Calculated properties

[transition-state theory on HSE06//r²SCAN+rVV10] a single S adatom on monolayer 1T-SnS2 (remark: the same calculation in r2SCAN+rVV10 missed its lab check on barriers; the prefactor is assumed, and may be tenfold off): per-path rate constant for hopping in the lowest-barrier direction at 25 °C = 0.021 s⁻¹, per-path rate constant for hopping in the lowest-barrier direction at 100 °C = 21 s⁻¹, per-path rate constant for hopping in the lowest-barrier direction at 250 °C = 62000 s⁻¹, per-path rate constant for hopping in the lowest-barrier direction at 400 °C = 5.5e+06 s⁻¹
[transition-state theory on r²SCAN+rVV10 with PBEsol's prefactor] one Ag adatom on strained Rh(111) (εxx = εyy = +3%) (remark: not checked against measurements; the slab's magnetism may be an artefact): per-path rate constant for hopping in the lowest-barrier direction at 25 °C = 3.4e+10 s⁻¹
[transition-state theory on RPBE with r²SCAN+rVV10's prefactor] single W adatom on bare CoSi2(111), ending in a Si-Co-Si trilayer (remark: the same calculation in r2SCAN+rVV10 missed its lab check on barriers): per-path rate constant for hopping in the lowest-barrier direction at 25 °C = 1.5e-34 s⁻¹, per-path rate constant for hopping in the lowest-barrier direction at 100 °C = 3.4e-25 s⁻¹, per-path rate constant for hopping in the lowest-barrier direction at 250 °C = 1.6e-14 s⁻¹, per-path rate constant for hopping in the lowest-barrier direction at 400 °C = 1.3e-08 s⁻¹
[transition-state theory on PBEsol with r²SCAN+rVV10's prefactor] single Bi atom adsorbed on Al(110) (remark: the same calculation in r2SCAN+rVV10 missed its lab check on barriers): per-path rate constant for hopping in the lowest-barrier direction at 25 °C = 31 s⁻¹, per-path rate constant for hopping in the lowest-barrier direction at 100 °C = 4100 s⁻¹, per-path rate constant for hopping in the lowest-barrier direction at 250 °C = 1e+06 s⁻¹, per-path rate constant for hopping in the lowest-barrier direction at 400 °C = 2.3e+07 s⁻¹
[transition-state theory on RPBE with r²SCAN+rVV10's prefactor] single F atom adsorbed on Mo(211) (remark: the same calculation in r2SCAN+rVV10 missed its lab check on barriers): per-path rate constant for hopping in the lowest-barrier direction at 25 °C = 1.1e+08 s⁻¹, per-path rate constant for hopping in the lowest-barrier direction at 100 °C = 9.9e+08 s⁻¹, per-path rate constant for hopping in the lowest-barrier direction at 250 °C = 1.3e+10 s⁻¹, per-path rate constant for hopping in the lowest-barrier direction at 400 °C = 5.2e+10 s⁻¹
[transition-state theory on PBEsol with r²SCAN+rVV10's prefactor] single Mn atom adsorbed on Cu(100) at a biaxial strain of −1.5% (remark: not checked against measurements): per-path rate constant for hopping in the lowest-barrier direction at 25 °C = 32000 s⁻¹, per-path rate constant for hopping in the lowest-barrier direction at 100 °C = 1.3e+06 s⁻¹, per-path rate constant for hopping in the lowest-barrier direction at 250 °C = 8.9e+07 s⁻¹, per-path rate constant for hopping in the lowest-barrier direction at 400 °C = 9.2e+08 s⁻¹
[transition-state theory on PBEsol with r²SCAN+rVV10's prefactor] single Co atom adsorbed on Ru(0001) at a biaxial strain of −1.5% (remark: not checked against measurements): per-path rate constant for hopping in the lowest-barrier direction at 25 °C = 3.4e+07 s⁻¹, per-path rate constant for hopping in the lowest-barrier direction at 100 °C = 3.2e+08 s⁻¹, per-path rate constant for hopping in the lowest-barrier direction at 250 °C = 4.2e+09 s⁻¹, per-path rate constant for hopping in the lowest-barrier direction at 400 °C = 1.7e+10 s⁻¹
[transition-state theory on PBEsol with r²SCAN+rVV10's prefactor] one adsorbed Re atom on the bare (10-10) surface of GaN (remark: the same calculation in r2SCAN+rVV10 missed its lab check on barriers; the adatom is metastable, as it's lower once it enters or rearranges the surface; assumes that the spin changes freely along the path): per-path rate constant for hopping in the lowest-barrier direction at 25 °C = 2.3e-08 s⁻¹, per-path rate constant for hopping in the lowest-barrier direction at 100 °C = 0.00030 s⁻¹, per-path rate constant for hopping in the lowest-barrier direction at 250 °C = 15 s⁻¹, per-path rate constant for hopping in the lowest-barrier direction at 400 °C = 5900 s⁻¹
[transition-state theory on r²SCAN+rVV10 with PBEsol's prefactor] single Co atom adsorbed on Ti(0001) at a biaxial strain of −3% (remark: not checked against measurements; probably depends on the cell's size; functionals disagree on its spin; the clean slab's structure differs between functionals): per-path rate constant for hopping in the lowest-barrier direction at 25 °C = 5.9e+10 s⁻¹, per-path rate constant for hopping in the lowest-barrier direction at 100 °C = 1.3e+11 s⁻¹
[transition-state theory on RPBE with r²SCAN+rVV10's prefactor] single Si atom adsorbed on Zn(0001) (remark: the same calculation in r2SCAN+rVV10 missed its lab check on barriers; only a scale, as the barrier is under 3 kT): per-path rate constant for hopping in the lowest-barrier direction at 250 °C = 3.6e+11 s⁻¹, per-path rate constant for hopping in the lowest-barrier direction at 400 °C = 6.4e+11 s⁻¹
[transition-state theory on r²SCAN+rVV10 with PBEsol's prefactor] one Cu adatom on strained Pt(111) (εxx = εyy = +3%) (remark: not checked against measurements; the slab's magnetism may be an artefact): per-path rate constant for hopping in the lowest-barrier direction at 25 °C = 8.5e+08 s⁻¹, per-path rate constant for hopping in the lowest-barrier direction at 100 °C = 4.3e+09 s⁻¹, per-path rate constant for hopping in the lowest-barrier direction at 250 °C = 2.7e+10 s⁻¹, per-path rate constant for hopping in the lowest-barrier direction at 400 °C = 7.6e+10 s⁻¹
[transition-state theory on RPBE with r²SCAN+rVV10's prefactor] single Rh atom adsorbed on Ag(100) (remark: the same calculation in r2SCAN+rVV10 missed its lab check on barriers): per-path rate constant for hopping in the lowest-barrier direction at 25 °C = 0.0027 s⁻¹, per-path rate constant for hopping in the lowest-barrier direction at 100 °C = 2.9 s⁻¹, per-path rate constant for hopping in the lowest-barrier direction at 250 °C = 8200 s⁻¹, per-path rate constant for hopping in the lowest-barrier direction at 400 °C = 670000 s⁻¹
[transition-state theory on RPBE with r²SCAN+rVV10's prefactor] one Mn adatom on strained W(110) (εxx = εyy = +3%) (remark: not checked against measurements; functionals disagree on its spin): per-path rate constant for hopping in the lowest-barrier direction at 25 °C = 4.9e+06 s⁻¹, per-path rate constant for hopping in the lowest-barrier direction at 100 °C = 6.8e+07 s⁻¹, per-path rate constant for hopping in the lowest-barrier direction at 250 °C = 1.4e+09 s⁻¹, per-path rate constant for hopping in the lowest-barrier direction at 400 °C = 7.2e+09 s⁻¹